Computed values

[DFT (PBE)] wurtzite AlP (10-10), thickness t = 10.1 Å: average nearest-neighbor distance = 2.337 Å, film thickness (nucleus to nucleus) = 8.271 Å, minimum nearest-neighbour distance = 2.266 Å
[DFT-LDA] trigonal Cd1 Mg2 O3 (10-10) (P-3m1), thickness t = 7.9 Å: average nearest-neighbor distance = 1.980 Å, film thickness (nucleus to nucleus) = 6.841 Å, minimum nearest-neighbour distance = 1.877 Å
[DFT (PBEsol)] hexagonal In1 Sc2 (11-20) (P63/mmc), thickness t = 10.0 Å: average nearest-neighbor distance = 2.963 Å, film thickness (nucleus to nucleus) = 7.776 Å, minimum nearest-neighbour distance = 2.857 Å
[DFT (PBEsol)] alpha-Ga2O3 (R-3c), (0001) surface, 6.7 Å film: average nearest-neighbor distance = 1.864 Å, film thickness (nucleus to nucleus) = 4.498 Å, minimum nearest-neighbour distance = 1.780 Å
[DFT (PBE)] monoclinic ordered Zr0.5Ti0.5WC2 (010) (C2/m), thickness t = 7.8 Å: average nearest-neighbor distance = 2.099 Å, film thickness (nucleus to nucleus) = 6.336 Å, minimum nearest-neighbour distance = 1.992 Å
[DFT (PBE)] InGaSbAs (P3m1), (11-20) surface, 8.7 Å film: average nearest-neighbor distance = 2.572 Å, film thickness (nucleus to nucleus) = 7.129 Å, minimum nearest-neighbour distance = 2.449 Å
[DFT (PBE)] orthorhombic ordered Mg0.5Zn0.5O (100) (Ama2), thickness t = 14.8 Å: average nearest-neighbor distance = 1.948 Å, film thickness (nucleus to nucleus) = 13.22 Å, minimum nearest-neighbour distance = 1.899 Å
[DFT (PBEsol)] rhombohedral C2 Nb1 Si1 (11-20) (R3m), thickness t = 9.6 Å: average nearest-neighbor distance = 1.906 Å, film thickness (nucleus to nucleus) = 8.126 Å, minimum nearest-neighbour distance = 1.810 Å
[DFT (r2SCAN)] orthorhombic Pd5 Pt1 Si3 (010) (Amm2), thickness t = 11.1 Å: average nearest-neighbor distance = 2.407 Å, film thickness (nucleus to nucleus) = 9.591 Å, minimum nearest-neighbour distance = 2.338 Å
[DFT (PBEsol)] orthorhombic ordered NiGe0.5Si0.5 (010) (Pmn21), thickness t = 15.8 Å: average nearest-neighbor distance = 2.301 Å, film thickness (nucleus to nucleus) = 14.94 Å, minimum nearest-neighbour distance = 2.246 Å
[PBE+D3(BJ)] NbWTe4 (Pmn21), sheet, 2 layers: average nearest-neighbor distance = 2.761 Å, thickness t measured between outermost atomic centres = 10.93 Å, average spacing between adjacent layers = 6.719 Å
[DFT (PBEsol)] tetragonal O4 V1 Y1 (110) (I41/amd), thickness t = 7.5 Å: average nearest-neighbor distance = 1.803 Å, film thickness (nucleus to nucleus) = 6.955 Å, minimum nearest-neighbour distance = 1.700 Å
[DFT (PBE)] orthorhombic Cu2 Mg1 O3 (010) (Pmmn), thickness t = 19.0 Å: average nearest-neighbor distance = 1.959 Å, film thickness (nucleus to nucleus) = 17.16 Å, minimum nearest-neighbour distance = 1.906 Å
[DFT-LDA] In1 P1, (110) film, about 12 Å thick, with nitrogen in place of the outermost phosphorus: average nearest-neighbor distance = 2.327 Å, thickness t measured between outermost atomic centres = 9.282 Å, substituent–host nearest-neighbor distance in the film = 2.118 Å
[DFT (PBEsol)] GaInO3 (R-3), (0001) surface, 18.8 Å film: average nearest-neighbor distance = 1.986 Å, film thickness (nucleus to nucleus) = 16.71 Å, minimum nearest-neighbour distance = 1.918 Å
[DFT (PBEsol)] sphalerite-type CdTe (110), thickness t = 6.9 Å: average nearest-neighbor distance = 2.775 Å, film thickness (nucleus to nucleus) = 4.981 Å, minimum nearest-neighbour distance = 2.764 Å
[DFT (PBEsol)] rhombohedral ordered LiAgCl1.5Br0.5 (11-20) (R3m), thickness t = 3.8 Å: average nearest-neighbor distance = 2.367 Å, film thickness (nucleus to nucleus) = 2.751 Å, minimum nearest-neighbour distance = 2.319 Å
[PBE+D3(BJ)] InGaSSe (P-3m1), sheet, 3 layers: average nearest-neighbor distance = 2.513 Å, thickness t measured between outermost atomic centres = 21.18 Å, average spacing between adjacent layers = 8.068 Å
[DFT (PBE)] 1H-CaAlSi (11-20), thickness t = 12.6 Å: average nearest-neighbor distance = 2.698 Å, film thickness (nucleus to nucleus) = 11.05 Å, minimum nearest-neighbour distance = 2.412 Å
[DFT (r2SCAN)] BaNa2S2 (P-3m1), (11-20) surface, 6.8 Å film: average nearest-neighbor distance = 2.818 Å, film thickness (nucleus to nucleus) = 4.433 Å, minimum nearest-neighbour distance = 2.696 Å
[PBE+D3(BJ)] Sb2SSeTe (P21/m), sheet, 1 layer: average nearest-neighbor distance = 2.754 Å, thickness t measured between outermost atomic centres = 7.374 Å, unit cell dimension a = 4.042 Å, unit-cell edge length b = 6.980 Å
[DFT (PBEsol)] monoclinic Ag1 Co2 Cu1 (010) (Cm), thickness t = 3.9 Å: average nearest-neighbor distance = 2.366 Å, film thickness (nucleus to nucleus) = 2.849 Å, minimum nearest-neighbour distance = 2.154 Å
[DFT (PBE)] rhombohedral Al1 Co1 (10-11) (R-3m), thickness t = 7.0 Å: average nearest-neighbor distance = 2.422 Å, film thickness (nucleus to nucleus) = 6.364 Å, minimum nearest-neighbour distance = 2.392 Å
[DFT (PBEsol)] SnPbSSe, sheet: average nearest-neighbor distance = 2.663 Å, thickness t measured between outermost atomic centres = 2.889 Å, unit cell dimension a = 5.967 Å, unit-cell edge length b = 5.970 Å, average distance between Sn and its 3 nearest neighbours = 2.742 Å, average distance between Pb and its 3 nearest neighbours = 2.863 Å